First-principles data

Task: estimate the a mean-field microkinetic model on r2SCAN+rVV10//rev-vdW-DF2 (worse than guessing on published processes) result for thermal atomic layer deposition of Ir by sequential exposure of Ir(111) to (η⁵-C₅H₄Et)Ir(η⁴-1,3-C₆H₈) and (CH3)3CNH2 (doses: 10 Pa for 2 s then 100 Pa for 10 s, with 5 s purges, chd: 1,3-cyclohexadiene) (remark: this model missed its lab check; the model has no sink for the precursor's carbon, so any that stays limits growth; no growth of Ir, with solid C favoured; that may be false, as this functional puts deposition too far uphill).
Answer: net Ir GPC at 100 °C 0.00 atoms/nm², net Ir GPC at 200 °C 0.00 atoms/nm², net Ir GPC at 300 °C 0.00 atoms/nm² and net Ir GPC at 400 °C 0.00 atoms/nm²